Computed values

monoclinic ordered Sn0.875Ge0.125O (space group #8) by rev-vdW-DF2 -> lattice parameter a 5.089 Å, unit-cell parameter b 4.612 Å, c-axis length 23.96 Å, crystallographic density Dx 6.092 g/cm3, mean NN distance 2.122 Å, β (conventional cell) 90.76 degrees